DFT results

LDA gives Sn2Ge5Si5 in P3m1 (+3% uniaxial strain along [11-20], other dimensions held) an elastic strain energy of 8.392 meV per atom and a longitudinal stress in uniaxial tension (+) or compression (−) of 3.992 GPa. MACE-MPA-0 (machine-learned potential) predicts that Si3GeSn2 in Imm2 (-1% biaxial strain in the (001) plane) has an elastic strain energy of 1.120 meV per atom and a mean biaxial stress (tension positive) of -0.720 GPa. PBEsol gives YNbO4 in P2/c (+1.6% biaxial strain in the (001) plane) an elastic strain energy of 4.941 meV per atom and a mean biaxial stress (tension positive) of 4.135 GPa. PBE predicts that beta-Ge3N4 in P63/m (+0.5% biaxial strain in the (0001) plane) has an elastic strain energy of 0.591 meV per atom and a mean biaxial stress (tension positive) of 1.954 GPa. r2SCAN gives CdZrCSe in P3m1 (+2% uniaxial strain along [0001], other dimensions held) an elastic strain energy of 1.756 meV per atom and a longitudinal stress in uniaxial tension (+) or compression (−) of 1.145 GPa. rev-vdW-DF2 gives Ge2BiSbTe5 in R3m (+1.5% shear strain between [11-20] and [0001]) an elastic strain energy of 0.293 meV per atom and a shearing stress (τ) of 0.206 GPa. GFN1-xTB (tight binding) predicts that hcp Cu in P63/mmc (-2% biaxial strain in the (0001) plane) has an elastic strain energy of 4.023 meV per atom and a mean biaxial stress (tension positive) of -2.579 GPa. PBE predicts that beta-Si3N4 in P63/m (+1.5% uniaxial strain along [11-20]) has an elastic strain energy of 2.293 meV per atom and a longitudinal stress in uniaxial tension (+) or compression (−) of 4.767 GPa. vdW-DF2 predicts that hexagonal LaBr3 (-2.4% biaxial strain in the (0001) plane) has an elastic strain energy of 3.536 meV per atom and a mean biaxial stress (tension positive) of -0.721 GPa. LAK predicts that HgS in P63mc (+1.12% shear strain between [11-20] and [1-100]) has an elastic strain energy of 0.047 meV per atom and a shearing stress (τ) of 0.123 GPa. SevenNet-l3i5+D3(BJ) (machine-learned potential) predicts that Y2GeSiO7 in Cm (-0.5% uniaxial strain along [001]) has an elastic strain energy of 0.103 meV per atom and a longitudinal stress in uniaxial tension (+) or compression (−) of -0.501 GPa. PBEsol gives Sn3CaSe2S2 in P4/mmm (-2% biaxial strain in the (001) plane) an elastic strain energy of 10.26 meV per atom and a mean biaxial stress (tension positive) of -3.492 GPa. PBE gives WGeSi2O8 in C2/m (+0.5% uniaxial strain along [010]) an elastic strain energy of 0.267 meV per atom and a longitudinal stress in uniaxial tension (+) or compression (−) of 1.874 GPa. MACE-MPA-0 (machine-learned potential) gives Bi2NiFe in Cmmm (-2.4% uniaxial strain along [100]) an elastic strain energy of 2.771 meV per atom and a longitudinal stress in uniaxial tension (+) or compression (−) of -1.888 GPa. r2SCAN gives Al2GaPAs2 in I-4m2 (+3% biaxial strain in the (001) plane) an elastic strain energy of 14.87 meV per atom and a mean biaxial stress (tension positive) of 3.516 GPa. MACE-MPA-0+D3(BJ) (machine-learned potential) predicts that thortveitite-type In2Ge2O7 in C2/m (-2.4% uniaxial strain along [001]) has an elastic strain energy of 3.028 meV per atom and a longitudinal stress in uniaxial tension (+) or compression (−) of -2.985 GPa. SevenNet-0 (machine-learned potential) predicts that 15R-ZnS in R3m (+1% uniaxial strain along [1-100], other dimensions held) has an elastic strain energy of 0.727 meV per atom and a longitudinal stress in uniaxial tension (+) or compression (−) of 1.142 GPa. PET-OMAD-S (machine-learned potential) gives GeSi5 in C2/m (-1% uniaxial strain along [010]) an elastic strain energy of 0.891 meV per atom and a longitudinal stress in uniaxial tension (+) or compression (−) of -1.361 GPa. EAM (force field) predicts that CuAl2-type NiZr2 (+2% biaxial strain in the (001) plane) has an elastic strain energy of 6.272 meV per atom and a mean biaxial stress (tension positive) of 2.759 GPa. PET-OMAD-S (machine-learned potential) gives TiSnBa2O6 in Fm-3m (-1% biaxial strain in the (001) plane) an elastic strain energy of 2.636 meV per atom and a mean biaxial stress (tension positive) of -3.251 GPa. PBEsol gives InTe in Fm-3m (-3% uniaxial strain along [001]) (remark: doubtful) an elastic strain energy of 9.852 meV per atom. PET-OMAD-S (machine-learned potential) predicts that NbTi4Zr2N7 in R-3m (+0.5% biaxial strain in the (0001) plane) has an elastic strain energy of 0.557 meV per atom and a mean biaxial stress (tension positive) of 1.741 GPa. PBEsol gives ZnTe in F-43m (+2.4% biaxial strain in the (001) plane, other dimensions held) an elastic strain energy of 10.04 meV per atom and a mean biaxial stress (tension positive) of 2.390 GPa. MEAM (force field) predicts that Ni2CoFe in Pmm2 (-3% biaxial strain in the (001) plane, other dimensions held) has an elastic strain energy of 30.67 meV per atom and a mean biaxial stress (tension positive) of -15.71 GPa. PBE gives SnTiPb2O6 in Fm-3m (-2% uniaxial strain along [110]) an elastic strain energy of 2.710 meV per atom and a longitudinal stress in uniaxial tension (+) or compression (−) of -3.509 GPa. non-SCC DFTB+LJ (tight binding) gives a 2D form of MoS2 (+1.6% uniaxial strain in its plane, at right angles to a shortest lattice vector, other dimensions held) an elastic strain energy of 3.844 meV per atom and an in-plane uniaxial stress (+ tensile, − compressive) of 2.461 N/m. PET-MAD-S 1.6 (machine-learned potential) predicts that Al2InSc2N5 in R-3m (+1.5% biaxial strain in the (0001) plane) has an elastic strain energy of 7.527 meV per atom and a mean biaxial stress (tension positive) of 7.609 GPa. GFN1-xTB (tight binding) gives BN in Fmm2 (-1.5% biaxial strain in the (010) plane) an elastic strain energy of 14.63 meV per atom and a mean biaxial stress (tension positive) of -17.42 GPa. PBEsol gives Sn2GeSiO8 in C2 (+1.5% biaxial strain in the (100) plane) an elastic strain energy of 0.289 meV per atom and a mean biaxial stress (tension positive) of 0.454 GPa. PBEsol predicts that GaIn3O6 in R32 (+2.25% biaxial strain in the (10-10) plane) has an elastic strain energy of 8.993 meV per atom and a mean biaxial stress (tension positive) of 5.526 GPa. PBE predicts that Li2HgGeO4 in C2221 (+3% uniaxial strain along [010]) has an elastic strain energy of 2.921 meV per atom and a longitudinal stress in uniaxial tension (+) or compression (−) of 2.404 GPa. PBEsol gives Hf2Si2PI in P4mm (+2% uniaxial strain along [001], other dimensions held) an elastic strain energy of 1.732 meV per atom and a longitudinal stress in uniaxial tension (+) or compression (−) of 1.404 GPa.